Computed values

PBEsol on HSE06 bands + spin-orbit coupling gives wurtzite SiGe (P63mc) a hole mobility perpendicular to the strained plane at room temperature of 2269 cm²/(V s). PBEsol on HSE06 bands + spin-orbit coupling gives BSe (R-3m) (+2% biaxial strain in the (0001) plane) (remark: doubtful) a hole mobility perpendicular to the strained plane at room temperature of 626.0 cm²/(V s). PBEsol on HSE06 bands + spin-orbit coupling gives cubic indium(III) nitride (+0.8% biaxial strain in the (001) plane) (remark: doubtful) a hole mobility perpendicular to the strained plane at room temperature of 160.3 cm²/(V s). As measured, unstrained InN (wurtzite, P63mc) has a hole mobility of 30 cm²/(V s) (300 K). PBEsol on HSE06 bands + spin-orbit coupling predicts that Sc3InN4 (Pmmm) (-2.4% biaxial strain in the (010) plane) (remark: doubtful) has a hole mobility perpendicular to the strained plane at room temperature of 73.58 cm²/(V s). PBEsol on HSE06 bands + spin-orbit coupling gives SnSi₂ (I4̄m2, #119) (remark: doubtful) a hole mobility perpendicular to the strained plane at room temperature of 3456 cm²/(V s). PBEsol on HSE06 bands + spin-orbit coupling predicts that SiC (carborundum) (P4₂/mnm, #136) (remark: doubtful) has a hole mobility perpendicular to the strained plane at room temperature of 127.4 cm²/(V s). In the lab, SiC (4H) shows a hole mobility of 120 cm²/(V s) (300 K, maximum). PBEsol on HSE06 bands + spin-orbit coupling gives GeSi7 (I-42m) (+3% biaxial strain in the (001) plane) a hole mobility perpendicular to the strained plane at room temperature of 10150 cm²/(V s). PBEsol on HSE06 bands + spin-orbit coupling predicts that ordered Ge₀.₂₅Si₀.₇₅ (P6̄m2, #187) has a hole mobility perpendicular to the strained plane at room temperature of 1475 cm²/(V s). PBEsol on HSE06 bands + spin-orbit coupling predicts that Ge2Si (P-3m1) has a hole mobility perpendicular to the strained plane at room temperature of 1117 cm²/(V s).